Computed values

1. Ti3Se2Te4 in P3m1, +4.5% uniaxial strain along [11-20], other dimensions held: vdW-DF density of states within about 0.2 eV of the Fermi level 0.388 states/eV per atom